Compound, Space group, Functional, Elastic constant C44 [GPa], Poisson's ratio (Hill average), Longitudinal speed of sound in a polycrystal [km/s], Transverse speed of sound in a polycrystal [km/s], Elastic Debye temperature [K]
Mg3 Rh4 Ti1, No. 123, MACE-MPA-0 (machine-learned potential), 71.13, 0.295, 5.453, 2.940, 396.2